First-principles data

| compound | space group | system | method | result |
|---|---|---|---|---|
| ordered Hg₀.₅Zn₀.₅Se₀.₃₇₅S₀.₁₂₅Te₀.₅ | No. 6 | - | DFT (PBE) | volume 29.5 Å³ per atom |
| Ti₃SiO₈ | No. 115 | H-for-O substitution (next to 2 Ti), 1/16 substitution | DFT (PBEsol) | lattice constant a 5.726 Å; lattice constant c 8.141 Å; mean distance from the doped site to its 2 nearest neighbours 1.779 Å; change in volume per atom -0.394 % |
| ordered Hf₀.₅Zr₀.₂₅Ti₀.₂₅NBr | No. 42 | freestanding sheet, 1-layer-thick film | PBE+D3(BJ) | mean electron effective mass 0.34 electron masses |
| ZrPt₂Se₃Te₃ | No. 8 | - | r²SCAN+rVV10 | density of states within about 0.2 eV of the Fermi level 0.171 states/eV per atom |